DFT results

r²SCAN+rVV10 run on B4CdSn (Pmmm, no. 47), lithium-on-cadmium substitution, 1/4 substitution (remark: doubtful: it includes the strain energy of another functional's geometry) finished: ΔE_sub = -1.8 eV